{"compound": "orthorhombic Zn5RuY6", "space_group": "Cmmm", "system": "99Ru Mössbauer spectrum", "method": "r²SCAN", "isomer shift against Ru metal (Ru) [mm/s]": 0.00, "quadrupole coupling (Ru) [mm/s]": 0.11, "field gradient Vzz (Ru) [×10²¹ V/m²]": 1.40, "field gradient's asymmetry (Ru)": 0.54}
{"compound": "ScHfRuRh", "space_group": "F-43m", "system": "99Ru Mössbauer spectrum", "method": "r²SCAN", "isomer shift against Ru metal (Ru) [mm/s]": -0.12, "quadrupole coupling (Ru) [mm/s]": 0.00}
{"compound": "tetragonal Rh3RuLa2Ge4", "space_group": "P-4m2", "system": "99Ru Mössbauer spectrum", "method": "r²SCAN", "isomer shift against Ru metal (Ru) [mm/s]": -0.46}
{"compound": "orthorhombic RuGe", "space_group": "Pnma", "system": "99Ru Mössbauer spectrum", "method": "r²SCAN", "isomer shift against Ru metal (Ru) [mm/s]": -0.52, "quadrupole coupling (Ru) [mm/s]": 0.45, "field gradient Vzz (Ru) [×10²¹ V/m²]": 5.78, "field gradient's asymmetry (Ru)": 0.49}
{"compound": "trigonal RuHg3F6", "space_group": "P-31m", "system": "99Ru Mössbauer spectrum", "method": "r²SCAN", "isomer shift against Ru metal (Ru) [mm/s]": 0.00}
{"compound": "monoclinic Ga3RuZr3", "space_group": "C2/m", "system": "99Ru Mössbauer spectrum", "method": "r²SCAN", "isomer shift against Ru metal (Ru) [mm/s]": -0.21, "quadrupole coupling (Ru) [mm/s]": -0.30, "field gradient Vzz (Ru) [×10²¹ V/m²]": -3.82, "field gradient's asymmetry (Ru)": 0.57}
{"compound": "tetragonal Pt2RhRu", "space_group": "P4mm", "system": "99Ru Mössbauer spectrum", "method": "r²SCAN", "isomer shift against Ru metal (Ru) [mm/s]": -0.12, "quadrupole coupling (Ru) [mm/s]": -0.14, "field gradient Vzz (Ru) [×10²¹ V/m²]": -1.85, "field gradient's asymmetry (Ru)": 0.00}
{"compound": "tetragonal RuCoLa2Ge2", "space_group": "P-4m2", "system": "99Ru Mössbauer spectrum", "method": "r²SCAN", "isomer shift against Ru metal (Ru) [mm/s]": -0.30, "quadrupole coupling (Ru) [mm/s]": -0.25, "field gradient Vzz (Ru) [×10²¹ V/m²]": -3.21, "field gradient's asymmetry (Ru)": 0.01}